First-principles data

* C at the Σ27 (115)[1-10] symmetric tilt grain boundary in fcc Cu, interstitial segregant, 3.01 atoms/nm² of boundary: r2SCAN meta-GGA (remark: may depend on the cell's size; the solute changed the boundary's structure) shortest C-Cu distance 2.03 Å, shortest C-C distance 2.53 Å, Bader charge of the C solute -0.94 e, expansion normal to the boundary, relative to the clean one 0.39 Å